First-principles data

We ran HSE06 ΔSCF on r2SCAN geometries on an O atom (neighbours Ga at 1.98 Å (which has 4 O), Ga at 2.16 Å (6 O), In at 2.19 Å (6 O), In at 2.24 Å (5 O); 2.29 Å from the defect) at an O vacancy holding one H (charge +1; as H on metal; the missing O was bonded to 1 In and 2 Ga; nearest metals Ga at 1.8 Å, Ga at 2.0 Å, In at 2.6 Å, In at 3.3 Å and In at 3.3 Å) in amorphous In-Ga-O with In:Ga = 2:1 (remark: not checked against measurements; a learned potential made the glass; without the cell's charged background, about 0.2 eV higher per unit of positive charge) and found that its core-level O 1s binding-energy shift (relative to its element's mean in the defect-free film) is 0.46 eV.
When an O atom (in CH2O; bonded to C, and to 2 Ir of the surface) of the adsorbed product of the step OMe* → H2C=O* + H* (earlier: OMe is adsorbed alone) on bare Ir(111) (coverage 0.98 per nm²) is calculated with RPBE ΔSCF on r2SCAN+rVV10 geometries (remark: not checked against measurements; the product may have lower forms), the core-level O 1s binding-energy shift (relative to O bonded to H and C in gaseous MeOH, after adding the adsorbate-free surface's work function) is -3.14 eV.
When a hafnium–hydrogen defect pair (Hf_{Zr}–H_{i}) in m-zirconia (charge +1, atom: O with 1 H at 0.98 Å, 1 Hf at 2.18 Å, 2 Zr at 2.22 to 2.31 Å and 1 O at 2.60 Å, 1.0 Å from the defect) is calculated with PBEsol ΔSCF on r2SCAN geometries (remark: such values missed their lab check), the core-level O 1s binding-energy shift (relative to the same site in the perfect crystal) is 2.26 eV and the core-level O 1s binding-energy shift (relative to the mean over O's sites in the perfect crystal) is 2.04 eV.
We ran LAK ΔSCF on r2SCAN geometries on an O atom (neighbours Ga at 1.83 Å (which has 4 O), Ga at 1.83 Å (4 O), Ga at 1.98 Å (5 O)) in amorphous Ga-Zn-O with Ga:Zn = 5:1 (defect-free, quenched sample 7) (remark: not checked against measurements; a learned potential made the glass) and found that its core-level O 1s binding-energy shift (relative to its element's mean in the defect-free film) is 0.34 eV.
When an O atom (neighbours In at 2.09 Å (which has 6 O), In at 2.12 Å (3 O), In at 2.17 Å (6 O); 3.52 Å from the defect) at an O vacancy with one H 2.7 Å away (charge -1; as H on metal; the missing O was bonded to 2 In and 2 Zn; the metals nearest to the vacant site are In at 1.7 Å, Zn at 1.9 Å, In at 2.0 Å, Zn at 2.7 Å and Ga at 3.6 Å) in amorphous InGaZnO_x (In/Ga/Zn molar ratio 5/1/6) is calculated with HSE06 ΔSCF on r2SCAN geometries (remark: not checked against measurements; a learned potential made the glass; it may ionize in a larger cell; metals trap two of the electrons, and in HSE06 such forms are almost never as stable as charge +1; without the cell's charged background, about 0.2 eV higher per unit of positive charge), the core-level O 1s binding-energy shift (relative to its element's mean in the defect-free film) is -1.17 eV.
When an O atom (bonded to 2 Si at 1.64 to 1.66 Å with an angle of 161°; 2.6 Å from the defect's centre; 2.9 Å into the amorphous SiO2 from the interface) at an O vacancy (charge 0; 2.2 Å into the amorphous SiO2 from the interface) in a stack of SiO2 on Si0.75Ge0.25(001) pseudomorphic to Si is calculated with r2SCAN ΔSCF on HSE06 geometries (remark: atoms' shifts narrowly missed their lab check; one small model of the interface; the alloy is an ordered stand-in), the core-level O 1s binding-energy shift (relative to the mean line inside the amorphous SiO2 without the defect) is -0.23 eV.
We ran HSE06 ΔSCF on an O atom (bonded to 1 Si at 1.63 Å, 1 Hf at 2.08 Å and 1 Zr at 2.34 Å; 3.2 Å from the defect's centre; at the interface) at an O vacancy with added F (charge 0; spin moment 1 μB; 0.7 Å into the orthorhombic Hf0.5Zr0.5O2 from the interface) in a stack of layer of (100)-oriented o-Hf0.5Zr0.5O2 with an amorphous SiO2 underlayer (remark: atoms' shifts narrowly missed their lab check; one small model of the interface; the alloy is an ordered stand-in; the mean of any spin-split line) and found that its core-level O 1s binding-energy shift (relative to the same atom without the defect) is -0.18 eV.
We ran r2SCAN ΔSCF on r2SCAN+rVV10 geometries on an O atom (bonded to C and Hf) of intact adsorbed Hf(OtBu)4 on clean Mo(110) surface (coverage 0.65 per nm²) (remark: not checked against measurements) and found that its core-level O 1s binding-energy shift (relative to O bonded to C and Hf in gaseous Hf(OtBu)4, after adding the adsorbate-free surface's work function) is -0.49 eV, its initial-state part of the O 1s shift (relative to O bonded to C and Hf in gaseous Hf(OtBu)4, after adding the adsorbate-free surface's work function) is 1.32 eV and its final-state (screening) part of the O 1s shift (relative to O bonded to C and Hf in gaseous Hf(OtBu)4, after adding the adsorbate-free surface's work function) is -1.81 eV.
We ran r2SCAN ΔSCF on r2SCAN+rVV10 geometries on an O atom (bonded to H and C; donating an H bond to F) of intact adsorbed EtCOOH on fluorinated (-111) surface of monoclinic HfO2 with 18.3 F atoms per nm² (coverage 0.76 per nm²) (remark: not checked against measurements; the surface is metastable, as it has a lower form; a bond of the surface opens) and found that its core-level O 1s binding-energy shift (relative to O bonded to H and C in gaseous EtCOOH) is 0.41 eV, its initial-state part of the O 1s shift (relative to O bonded to H and C in gaseous EtCOOH) is 1.83 eV and its final-state (screening) part of the O 1s shift (relative to O bonded to H and C in gaseous EtCOOH) is -1.42 eV.
We ran HSE06 ΔSCF on r2SCAN geometries on Ge on Y's site next to Hf on Y's site in cubic Y2O3 (space group Ia-3) (charge 0, on the Y site with 6 O at 2.28 Å and the Y site with 6 O at 2.25 to 2.33 Å, atom: O with 1 Hf at 2.09 Å and 2 Y at 2.20 to 2.21 Å, 2.1 Å from the defect) (remark: such values missed their lab check) and found that its core-level O 1s binding-energy shift (relative to the perfect crystal) is -0.36 eV.
We ran HSE06 ΔSCF on an O atom (bonded to 3 Al at 1.73 to 1.82 Å; 4.3 Å from the defect's centre; 3.0 Å into the amorphous Al2O3 from the interface) at an O vacancy (charge +1; spin moment 1 μB; 0.5 Å into the amorphous Al2O3 from the interface) in a stack of bilayer of a-ZrO2 on top of a-Al2O3 (remark: atoms' shifts narrowly missed their lab check; one small model of the interface; the mean of any spin-split line) and found that its core-level O 1s binding-energy shift (relative to the same atom without the defect) is 0.00 eV.
When an O atom (neighbours Ga at 1.84 Å (which has 4 O), Ga at 1.90 Å (4 O), Ga at 1.91 Å (4 O); 2.87 Å from the defect) at an O vacancy holding one H (charge +1; as H on metal; the missing O was bonded to 1 Ga and 2 Zn; nearest metals Zn at 1.6 Å, Zn at 1.9 Å, Ga at 2.8 Å, Ga at 3.2 Å and Ga at 3.4 Å) in amorphous Ga-Zn-O with Ga:Zn = 1:1 is calculated with LAK ΔSCF on r2SCAN geometries (remark: not checked against measurements; a learned potential made the glass; includes a lasting rearrangement of the glass; without the cell's charged background, about 0.2 eV higher per unit of positive charge), the core-level O 1s binding-energy shift (relative to its element's mean in the defect-free film) is 0.65 eV.
When an O atom (of a hydroxyl; neighbours In at 2.16 Å (which has 6 O), In at 2.17 Å (5 O), In at 2.33 Å (5 O); H at 0.990 Å; 0.99 Å from the defect) at interstitial H (charge +1; as a hydroxyl; nearest metals In at 2.6 Å, In at 2.6 Å, In at 2.7 Å, Zn at 2.8 Å and Zn at 2.9 Å) in amorphous In-Zn-O with In:Zn = 2:1 is calculated with r2SCAN ΔSCF (remark: a learned potential made the glass; without the cell's charged background, about 0.2 eV higher per unit of positive charge), the core-level O 1s binding-energy shift (relative to its element's mean in the defect-free film) is 1.97 eV.
We ran LAK ΔSCF on r2SCAN geometries on an O atom (neighbours Ga at 1.84 Å (which has 4 O), Ga at 1.92 Å (5 O), In at 2.08 Å (6 O)) in amorphous InGaZnO_x (In/Ga/Zn molar ratio 3/2/1) (defect-free, quenched sample 3) (remark: not checked against measurements; a learned potential made the glass) and found that its core-level O 1s binding-energy shift (relative to its element's mean in the defect-free film) is -0.29 eV.
When an O atom (of a hydroxyl; neighbours Ga at 1.88 Å (which has 4 O), Zn at 2.00 Å (3 O); H at 0.983 Å; 0.98 Å from the defect) at two interstitial H from a split H2 (charge 0; as one H on metal and a hydroxyl; the metals nearest to either H are Zn at 1.7 Å, Zn at 1.7 Å, Zn at 2.3 Å, Ga at 2.4 Å and Ga at 2.6 Å) in amorphous InGaZnO4 of low density (5.53 g/cm³) is calculated with r2SCAN ΔSCF (remark: a learned potential made the glass), the core-level O 1s binding-energy shift (relative to its element's mean in the defect-free film) is 1.12 eV.
When an O atom (bonded to 1 Ga at 1.84 Å and 2 In at 2.11 to 2.26 Å; 1.5 Å from the defect's centre; 5.0 Å into the amorphous InGaZnO4 from the interface) at interstitial H (charge +1; 4.0 Å into the amorphous InGaZnO4 from the interface) in a stack of amorphous HfO2 on amorphous InGaZnO4 is calculated with r2SCAN ΔSCF on HSE06 geometries (remark: atoms' shifts narrowly missed their lab check; one small model of the interface), the core-level O 1s binding-energy shift (relative to the mean line inside the amorphous InGaZnO4 without the defect) is 0.23 eV.